| Crystal | Symmetry | Case | Method | Remark | Substitutional energy [eV] |
|---|---|---|---|---|---|
| Fe4VTi3 | P4/mmm | Mn substituting for Fe (8-fold site), sublattice concentration 1/16 | MACE-MPA-0 (machine-learned potential) | - | -0.07 |
| TiAl2 | Cmmm | Mn substituting for Ti, 1 in 12 | MACE-MPA-0 (machine-learned potential) | - | 1.01 |
| tantalum disilicide (TaSi2) | P3212 | Mn substituting for Ta, sublattice concentration 1/9 | HSE06 hybrid DFT | - | 3.31 |
| post-perovskite magnesium metagermanate | - | Ni substituting for Ge, sublattice concentration 1/6 | DFT (PBEsol) | - | 3.05 |
| Al7NiRu6 | R-3 | Si substituting for Al (next to 1 Ni and 7 Ru), sublattice concentration 1/14 | SOGGA | doubtful: it includes the strain energy of another functional's geometry | -0.79 |
| HfCrAs | P31m | Fe substituting for Cr, 1 in 9 | SOGGA | doubtful: it includes the strain energy of another functional's geometry | -0.37 |
| V3TiC2P2 | P3m1 | As substituting for P (next to 3 Ti and 3 V), sublattice concentration 1/8 | r2SCAN meta-GGA | - | 0.63 |
| C15 Co2Ti | - | Pb substituting for Co, sublattice concentration 1/16 | r2SCAN meta-GGA | doubtful: the cells may be in different spin or electronic states, so their differences needn't come from the stated change | -0.16 |
| G-phase Al16Ni7Ti6 | - | Sn substituting for Al (12-fold site), sublattice concentration 1/16 | HSE06 hybrid DFT | - | 1.23 |
| MgAgSe2O6 | C2/m | I substituting for Se, 1 in 6 | PET-OMat-S (machine-learned potential) | - | 1.38 |
| silver carbonate (Ag2CO3) | P-6 | Al substituting for C (site 1 of 3), sublattice concentration 1/6 | mBEEF | doubtful: it includes the strain energy of another functional's geometry | -1.70 |
| D022 NbPd3 | I4/mmm | Re substituting for Nb, 1 in 9 | DFT (PBEsol) | - | 2.35 |